Computed values

HISS predicts that B1 Ga2 In1 P4 (Pm) (in the InGa₂BAs₄ lattice) has a calculated bandgap energy of 1.33 eV.
LDA gives Ca1 Pb1 S2 (R-3m) a calculated bandgap energy of 1.56 eV.
DD-RSH-CAM gives Cd1 Hg1 S5 Zn3 (Imm2) (in the CdHgZn₃Se₅ lattice) a calculated bandgap energy of 2.11 eV.
PBE0-1/3 predicts that Al1 Ga1 S1 Se2 (Cc) (-3% isotropic strain within the (001) plane) has a calculated bandgap energy of 4.59 eV.
HSE06 gives Au4 Ba1 Sr1 (Immm) a calculated bandgap energy of 0.00 eV.
r2SCAN-L gives Y2B3C (Imm2) a calculated bandgap energy of 0.00 eV.
M05 gives InGaSb2 (Cm) a calculated bandgap energy of 0.92 eV. Measurements on Ga0.5In0.5Sb (alloy, F-43m) find a band gap of 0.34 eV.
PBEsol+D3 predicts that Be3 Hg2 S6 Zn1 (P3m1) has a calculated bandgap energy of 0.26 eV.
HSE06 predicts that Cu2 S1 Te2 (C2/m) (in the Ag₂Te₂S lattice) has a calculated bandgap energy of 0.00 eV.
DD-r2SCANH predicts that MgZn3Se2Te2 (Pm) has a calculated bandgap energy of 2.25 eV.
HSE06 gives Ni2 Sn1 (Fd-3m) a calculated bandgap energy of 0.00 eV.
rev-vdW-DF2 predicts that Ge1 Te4 Zn2 (I-42m) has a calculated bandgap energy of 0.31 eV.